orthorhombic Al₂B₃N₅ [Imm2, orthorhombic] (+2% (001) biaxial strain) was studied in B1WC, where its calculated smallest direct gap equals 4.390 eV.

orthorhombic Mg₄Bi₂AsPO₁₂ [Amm2, orthorhombic] (under an applied pressure of 6 GPa) was studied in r2SCAN+D3(BJ), where its calculated smallest direct gap equals 4.285 eV.

Within EV93, tetragonal MgPb₂ZnSe₄ [P4̄2m, tetragonal] is found to have a calculated smallest direct gap of 1.778 eV.

SrCoO6Br [P312] (+0.5% uniaxial strain along [0001]) was studied in DFT (LDA), where its calculated smallest direct gap equals 1.014 eV.

Within PBEsol0+SOC, BeZn4S5 [I-4m2] (on the lattice of BeZn4Se5) is found to have a calculated smallest direct gap of 3.520 eV.

Ga2SiSe [I-42d] was studied in DFT-r2SCAN, where its calculated smallest direct gap equals 1.489 eV.

InVO4 [Cmcm] (+1.6% uniaxial strain along [100], other dimensions held) was studied in DD-r2SCANH, where its calculated smallest direct gap equals 5.835 eV.

RbN3 [P4/mmm] (on the lattice of KN3) was studied in DD-r2SCANH, where its calculated smallest direct gap equals 7.079 eV.

rhombohedral B₅PAs₃Sb [R3m, rhombohedral] was studied in DFT (LDA), where its calculated smallest direct gap equals 1.634 eV.

rhombohedral InS [R3m, rhombohedral] was studied in HSE06+D3(BJ), where its calculated smallest direct gap equals 1.696 eV. As measured, InS (β, orthorhombic) has a smallest direct gap of 2.58 eV.

Within B3LYP, rock-salt PbSe [Fm-3m] is found to have a calculated smallest direct gap of 1.451 eV. As measured, PbSe (Fm-3m) has a smallest direct gap of 0.29 eV (rocksalt, 300 K, direct).

Within optB88-vdW, rhombohedral Bi₂Sb₂STe₅ [R3m, rhombohedral] is found to have a calculated smallest direct gap of 0.390 eV.

cubic Ba₄Te₃O [Pm3̄m, cubic] was studied in r2SCAN+D3(BJ), where its calculated smallest direct gap equals 1.258 eV.

Within MS0, HPbSeCl [C2/m] (+3% biaxial strain in the (001) plane, other dimensions held) is found to have a calculated smallest direct gap of 2.079 eV.

Li2ScAlO4 [I-42m] was studied in TASK, where its calculated smallest direct gap equals 6.810 eV.

Within HSE06+D3(BJ), trigonal HfPtS₄ [P3̄m1, trigonal] is found to have a calculated smallest direct gap of 2.147 eV.